{"formula": "PdAuGa2", "sg": "C2/m", "xc": "r2SCAN meta-GGA", "Bader partial charge averaged over Pd sites [e]": -0.53, "Bader partial charge averaged over Au sites [e]": -0.71, "Bader partial charge averaged over Ga sites [e]": 0.62}